Formula	Symmetry	Method	Result
Rb3VO3S	P2_1/m, #11	r2SCAN with spin–orbit coupling	valence-band spin splitting 0.00 meV; valence-band spin-splitting coefficient α 0.00 eV Å; SOC-induced conduction-band spin splitting 0.00 meV; conduction-band spin-splitting coefficient α 0.00 eV Å
BiAuS2	P1, #1	r2SCAN with spin–orbit coupling	valence-band spin splitting 40 meV; SOC-induced conduction-band spin splitting 280 meV; conduction-band spin-splitting coefficient α 1.5 eV Å
CH6N6O5	P-1, #2	r2SCAN with spin–orbit coupling	valence-band spin splitting 0.00 meV; valence-band spin-splitting coefficient α 0.00 eV Å; SOC-induced conduction-band spin splitting 0.00 meV; conduction-band spin-splitting coefficient α 0.00 eV Å
Ca3H5Br	Cmcm, #63	r2SCAN with spin–orbit coupling	valence-band spin splitting 0.00 meV; valence-band spin-splitting coefficient α 0.00 eV Å; SOC-induced conduction-band spin splitting 0.00 meV; conduction-band spin-splitting coefficient α 0.00 eV Å
C22H14N4O4	P-1, #2	r2SCAN with spin–orbit coupling	valence-band spin splitting 0.00 meV; valence-band spin-splitting coefficient α 0.00 eV Å; SOC-induced conduction-band spin splitting 0.00 meV; conduction-band spin-splitting coefficient α 0.00 eV Å
C15H17Cl2NO	Cc	r2SCAN with spin–orbit coupling	valence-band spin splitting 0.00 meV; SOC-induced conduction-band spin splitting 0.00 meV
C19H20Ru	P-1, #2	r2SCAN with spin–orbit coupling	valence-band spin splitting 0.00 meV; valence-band spin-splitting coefficient α 0.00 eV Å; SOC-induced conduction-band spin splitting 0.00 meV; conduction-band spin-splitting coefficient α 0.00 eV Å
CeOS	P4/nmm	r2SCAN with spin–orbit coupling	valence-band spin splitting 0.00 meV; valence-band spin-splitting coefficient α 0.00 eV Å; SOC-induced conduction-band spin splitting 0.00 meV; conduction-band spin-splitting coefficient α 0.00 eV Å
K4BeP2	R-3m	r2SCAN with spin–orbit coupling	valence-band spin splitting 0.00 meV; valence-band spin-splitting coefficient α 0.00 eV Å; SOC-induced conduction-band spin splitting 0.00 meV; conduction-band spin-splitting coefficient α 0.00 eV Å
YZr2F11	Ibam	r2SCAN with spin–orbit coupling	valence-band spin splitting 0.00 meV; valence-band spin-splitting coefficient α 0.00 eV Å; SOC-induced conduction-band spin splitting 0.00 meV; conduction-band spin-splitting coefficient α 0.00 eV Å
Fr2KScBr6	Fm-3m, #225	r2SCAN with spin–orbit coupling	valence-band spin splitting 0.00 meV; valence-band spin-splitting coefficient α 0.00 eV Å; SOC-induced conduction-band spin splitting 0.00 meV; conduction-band spin-splitting coefficient α 0.00 eV Å
C26H34N4	P-1, #2	r2SCAN with spin–orbit coupling	valence-band spin splitting 0.00 meV; valence-band spin-splitting coefficient α 0.00 eV Å; SOC-induced conduction-band spin splitting 0.00 meV; conduction-band spin-splitting coefficient α 0.00 eV Å